compound & symmetry & system & method & remark & result \\
\hline
TiSi$_2$ (titanium disilicide) & Fddd, #70 & randomly distributed Ge_Si substitutional defects, 4% of Si sites, equivalent to 2.9 per 100 total lattice sites & PBEsol & - & minimum Ge–Ge nearest-neighbor distance 2.61 Å; shortest Ge–Ti distance 2.55 Å; shortest Ge–Si distance 2.53 Å; minimum Ti–Ti nearest-neighbor distance 3.15 Å; shortest Ti–Si distance 2.52 Å; minimum Si–Si nearest-neighbor distance 2.48 Å \\
TiN/o-Hf$_{0.5}$Zr$_{0.5}$O$_2$/TiN stack in short circuit ((001)-oriented Pca2_1 film, Ti-terminated (111) electrodes) & - & 8 cation planes thick, ordered alloy, rock-salt TiN strained to fit the film, abrupt single-domain model, polarization counted from cubic fluorite, with 1/2 O removed for each outermost cation at its top interface, polarized toward the top interface & PBEsol on r2SCAN+rVV10 geometries & not checked against measurements; the film became distorted at an interface & out-of-plane electric field in the film (negative when opposite to the polarization) -1.0 MV/cm \\
the reaction Al(C2H5)2Cl* → Al(C2H5)2* + Cl* on Al/Ni-terminated NiAl(110) & - & - & rev-vdW-DF2 & this method missed its lab check; no saddle was found on the path & energy barrier of the proposed pathway from the adsorbed reactant 0.17 eV; E$_a$,app along the proposed path (gas-phase reactant as reference) -1.17 eV \\
isolated slab with 2 metal-atom layers built from bulk ferroelectric Pca21 ZrO$_2$ in the (010) orientation & - & c-axis polarization, substitution of 2 F for one O on both sides of the slab (2 per side, cell area 27 Å²) & r2SCAN+rVV10 & not checked against measurements; the film left that phase as it relaxed, and what it became depends on the search & interlayer spacing between cation layers 1 and 2 (numbered from the surface, averaged over both faces) 2.823 Å \\
clean (110) surface of molybdenum & - & reaction SiH2(NEt2)2 → SiH(NEt2)2* + H* (SiH2(NEt2)2 = bis(diethylamino)silane) at a full inhibitor layer of (dimethylamino)trimethylsilane (bound by SiMe3(NMe2) → SiC5H14N* + ½ H2; 2.0 per nm²), less one molecule per cell,, at a gas pressure of 10 Pa, in a 1.54 nm² simulation cell & transition-state theory on rev-vdW-DF2//r2SCAN+rVV10 & not checked against measurements; with estimated vibrations & Arrhenius activation energy for reaction from the adsorbed state (250 °C) 0.13 eV; log10 of the forward rate constant from the adsorbed state (s⁻¹) at 250 °C 11.8; log10 of the reverse rate constant in s⁻¹ at 250 °C 9.5; log10 of the reactive sticking probability at 250 °C 0.0 \\
O vacancy holding one H in amorphous In-Zn oxide (In:Zn = 5:1) & - & q = +1, d(H–In) = 1.86, 2.06, 2.33 Å, shortest d(H–O) = 2.53 Å & r2SCAN & a learned potential made the glass; this method's wavenumbers just missed their lab check & highest harmonic vibrational frequency of H 1442 cm⁻¹; Bader charge of the hydrogen atom -0.46 e \\
gas-phase ion-pair formation e⁻ + GeMe2Br → GeMeBr⁺ + CH3⁻ + e⁻ & - & - & B2GP-PLYP-D3(BJ)//ωB97X-D3(BJ) & not checked against measurements & thermochemical reaction threshold ΔE(0 K) 10.35 eV \\
TS of the ligand exchange SiHCl$_3$(g) + SiH$_2$I$_2$(g) → SiHCl$_2$I(g) + SiH$_2$ClI(g) & - & reaction path with spin multiplicity 1 & ωB97X-D3(BJ) & - & magnitude of ν$_{imag}$ 115 cm⁻¹; overall charge on the first reactant's atoms by Hirshfeld (stockholder) partitioning -0.18 e \\
Ti$_2$CN & I4$_1$/amd, #141 & Si dopant on a C site, ordered phase of the alloy & RPBE on r2SCAN geometries & not checked against measurements & dissolution energy of Si with bulk Si and diamond as reference states 4.21 eV \\
amorphous Al$_2$O$_3$ bearing 7.2 OH groups per square nanometer & - & O atom (bonded to 2 H, and to Al of the surface; donating an H bond to O) of intact adsorbed H2O, at a coverage of 0.90/nm² & HSE06 ΔSCF on r2SCAN+rVV10 geometries & not checked against measurements; one small patch, and a learned potential made the glass; the surface is metastable, as it has a lower form & O 1s BE shift from O with 2 bonded H neighbors in H$_2$O vapor -1.70 eV \\
bare Cu(100) & - & O atom (in ClMoO2; bonded to Mo, and to 2 Cu of the surface) of reacted MoO2Cl2 (split into ClMoO2 (on Cu) and Cl (on Cu)), coverage 0.99 per nm² & RPBE ΔSCF on r2SCAN+rVV10 geometries & not checked against measurements; other products may be lower & ΔE$_B$(O 1s) relative to Mo-bonded O in MoO$_2$Cl$_2$ gas with the surface's pre-adsorption work function added -3.49 eV \\
reaction Co(CH3CH(CH2)NC(CH3)NCH(CH3)CH3)(iPr-amd)* → Co(iPr-amd)* + CH3CH(CH2)NC(CH3)NCH(CH3)CH3* on Al/Co-terminated CoAl(110) & - & iPr-amd: N,N'-diisopropylacetamidinate & optB88-vdW//rev-vdW-DF2 & this method puts whole depositions too far uphill; the program warned about an electronic state & reaction energy relative to isolated adsorbed species, without coadsorbate interactions -0.77 eV \\